Formula & Symmetry & Method & Result \\
\hline
As$_{9}$SeS$_{5}$ & Cm, #8 & rev-vdW-DF2 & mean distance from Se to its 3 nearest neighbours 2.727 Å; mean distance from S to its 3 nearest neighbours 2.591 Å \\
Ga₅InTeSeS₄ & Cm, #8 & r²SCAN+D3(BJ) & mean distance from Se to its 3 nearest neighbours 2.468 Å; mean distance from S to its 3 nearest neighbours 2.377 Å \\
ZrSeS & Imma, #74 & r²SCAN & mean distance from Se to its 3 nearest neighbours 2.698 Å \\
ordered CuSbSe$_{0.5}$S$_{0.5}$Te & P2/m, #10 & rev-vdW-DF2 & mean distance from Se to its 3 nearest neighbours 2.815 Å; mean distance from S to its 3 nearest neighbours 2.682 Å \\
ordered AgTe$_{0.25}$Se$_{0.25}$S$_{1.5}$ & P1, #1 & HSE06 & mean distance from Se to its 3 nearest neighbours 2.196 Å \\
Nb$_{2}$WSeS$_{5}$ & Cm, #8 & r²SCAN+D3(BJ) & mean distance from Se to its 3 nearest neighbours 2.575 Å; mean distance from S to its 3 nearest neighbours 2.465 Å \\